DFT results

r²SCAN+rVV10 run on Fm-3m ThO₂(111) grown on R-3m YOF(0001) finished: work per unit area to separate the interface into two free surfaces = 1.49 J/m^2, minimum interfacial distance = 2.48 Å, interfacial dipole energy = -0.475 eV
r²SCAN+rVV10 with HSE06 band edges run on P4/nmm ThOS(001) on a F-43m InP(110) substrate finished: valence band offset Ev(ThOS) − Ev(InP) = -1.24 eV, conduction band offset Ec(ThOS) − Ec(InP) = -0.777 eV
r²SCAN+rVV10 run on P-6m2 WC(10-10) grown on I4/mmm Gd₂BiO₂(103) finished: work per unit area to separate the interface into two free surfaces = 1.75 J/m^2, minimum interfacial distance = 1.48 Å, Φ(WC) − Φ(Gd₂BiO₂) = 1.69 eV
r²SCAN+rVV10 with HSE06 band edges run on P4₁2₁2 TeO₂(100) on a Fm-3m Cs₂TeCl₆(100) substrate finished: valence band offset Ev(TeO₂) − Ev(Cs₂TeCl₆) = -0.778 eV, conduction band offset Ec(TeO₂) − Ec(Cs₂TeCl₆) = 0.159 eV
r²SCAN+rVV10 run on P4₁32 Ta₃Al₂C(110) grown on Fm-3m Co₂MnSi(110) finished: work per unit area to separate the interface into two free surfaces = 3.83 J/m^2, minimum interfacial distance = 1.96 Å, Φ(Ta₃Al₂C) − Φ(Co₂MnSi) = -0.548 eV
r²SCAN+rVV10 with HSE06 band edges run on P-4m2 AlInP₂(100) [zincblende (110)] on a F-43m GaP(110) substrate finished: valence band offset Ev(AlInP₂) − Ev(GaP) = -0.0589 eV, conduction band offset Ec(AlInP₂) − Ec(GaP) = -0.0846 eV
r²SCAN+rVV10 run on Im-3m W(110) grown on P2₁/c Ca₃WO₆(001), fit 3 finished: minimum interfacial distance = 1.96 Å, interfacial dipole energy = 1.65 eV
r²SCAN+rVV10 with HSE06 band edges run on Fd-3m Ge(111) on a C2/c SrAl₄O₇(110) substrate finished: valence band offset Ev(Ge) − Ev(SrAl₄O₇) = 3.93 eV, conduction band offset Ec(Ge) − Ec(SrAl₄O₇) = -0.990 eV
r²SCAN+rVV10 run on Im-3m K(110) grown on Fm-3m Mg₂Si(111) finished: minimum interfacial distance = 3.56 Å, interfacial dipole energy = -0.361 eV
HSE06 with r²SCAN's spin-orbit shift run on monolayer BiI₃ stacked on monolayer WSe₂ finished: theoretical band gap of WSe₂ = 1.72 eV, theoretical band gap of BiI₃ = 2.16 eV
r²SCAN+rVV10 run on P6₃/mmc TaS₂(0001) grown on Pm-3m ScF₃(110), fit 3 finished: minimum interfacial distance = 2.88 Å, interfacial dipole energy = -1.40 eV
r²SCAN+rVV10 with HSE06 band edges run on I-42d ZnSiAs₂(100) on a R-3m CaCN₂(01-12) substrate finished: valence band offset Ev(ZnSiAs₂) − Ev(CaCN₂) = 1.62 eV, conduction band offset Ec(ZnSiAs₂) − Ec(CaCN₂) = -1.54 eV
r²SCAN+rVV10 with HSE06 band edges run on Fm-3m Co₂MnGa(100) deposited on I4/mmm Ba₂ZnN₂(001) (remark: this method failed a lab check: a barrier's change between two metals on one substrate) finished: n-type Schottky barrier height = 0.904 eV, p-type Schottky barrier height = 0.279 eV
r²SCAN+rVV10 run on P6₃/mmc Nb₂AlC(0001) grown on R-3c Cr₂O₃(0001) (remark: this method failed a lab check: work of separation) finished: work per unit area to separate the interface into two free surfaces = 2.77 J/m^2
r²SCAN+rVV10 run on F-43m BP(111)A grown on P6₃mc ZnO(0001)B, fit 2 finished: work per unit area to separate the interface into two free surfaces = 3.65 J/m^2, minimum interfacial distance = 1.51 Å, interfacial dipole energy = 1.04 eV
r²SCAN run on Bi4Ge3O12 [I-43d] finished: heat of formation = -1.60 eV per atom